Calculated properties

Calculations on ZrTiPb2 [Pmma] (+3% uniaxial strain along [100], other dimensions held) with PET-OMat-S (machine-learned potential) yield an energy relative to the unstrained cell of 6.238 meV/atom and a uniaxial stress, positive in tension of 2.859 GPa.
Calculations on Cd2Zn4S3Te3 [Cm] ((001) biaxial strain, ε = +2%) with MACE-MPA-0 (machine-learned potential) yield an energy relative to the unstrained cell of 4.084 meV/atom and a mean in-plane stress, positive in tension of 1.217 GPa.
Calculations on Cu2InScO4 [P-31m] (+3% uniaxial deformation along [0001]) with GLLB-SC yield a mean electron effective mass of 0.57 m_e.
Calculations on Li8CrO6 [R-3] with PET-OMat-S (machine-learned potential) yield a volume of 8.3 Å³/atom.